Computed values

initially clean Pd(111) after adsorption of 15.3 H atoms per nm², 0.79 nm² cell | r2SCAN+rVV10 (remark: from a provisional projection; its electronic state is in doubt; r2SCAN+rVV10's magnetism here may be an artefact) | initial-state average ICOHP of the back bonds to Pd left unbroken, for surface Pd that gains 3 added H neighbors -0.91 eV | mean ICOHP of the intact Pd–Pd back bonds after modification, for surface Pd bonded to 3 added H -0.72 eV